Computed values

* HfZrO<sub>4</sub> (HZO) (Pc), Mg-Mg pair (Mg<sub>Hf</sub>–Mg<sub>Hf</sub>), an ordered alloy: hybrid DFT (HSE06) (remark: the host may rearrange around Mg_Hf–Mg_Hf(0); shallow levels aren't counted) highest stable charge state 0 e
* GaAl<sub>3</sub>P<sub>4</sub> (P-43m), Ga on the Al site, in the growth that favours it most: r²SCAN with HSE06 band edges energy of defect formation with the Fermi level at the gap centre 0.01 eV